r²SCAN run on amorphous InGaZnO4, O atom (bonded to 1 In, 1 Ga and 2 Zn; 2.65 Å from the defect) at an O vacancy (charge +2; the missing O was bonded to 1 In, 1 Ga and 2 Zn; nearest metals Zn at 1.9 Å, Ga at 2.4 Å, Zn at 2.5 Å, In at 2.6 Å and Ga at 3.4 Å) (remark: not checked against measurements; a learned potential made the glass; includes a lasting rearrangement of the glass; without the cell's charged background, about 0.2 eV higher per unit of positive charge; with the core hole its sign may differ) finished: O 1s binding energy shift in the initial-state approximation, relative to the O mean in the pristine film = 0.19 eV, initial-state ΔBE(O 1s) vs. the same atom without the defect = 0.05 eV